Simulation summary

[RPBE at r2SCAN's lattice] diamond cubic silicon, Si_i-In_Si, +1 charge state, C_3v configuration: defect bond length d_Si-In from a single-k-point calculation in the 64-site supercell = 2.543 Å